TASK run on HgZn₂SeTe₂ (P3m1) finished: calculated smallest direct gap = 0.902 eV
HSEsol run on BaCaAl₄Se₄Te₄ (C222), +0.75% [010] uniaxial strain finished: calculated smallest direct gap = 3.254 eV
HSE06 run on Ba2SrCaTe4 (P2/m) finished: calculated smallest direct gap = 2.283 eV, hole mass (harmonic mean over directions) = 0.401 m_e
HISS run on C₃H₃N₇S₃ (P1̄), P = 4.5 GPa finished: calculated smallest direct gap = 1.467 eV
PBEsol run on Sr₄Zr₃O₁₀ (I4/mmm) finished: calculated smallest direct gap = 3.385 eV
HSE06 run on K₂Cu₂STe (Amm2) finished: calculated smallest direct gap = 2.533 eV, hole mass (harmonic mean over directions) = 0.987 m_e
DD-RSH-CAM run on ScB3N4 (Amm2) finished: calculated smallest direct gap = 4.230 eV
HSE06 run on MgAgCl₃ (R3̄) finished: calculated smallest direct gap = 4.660 eV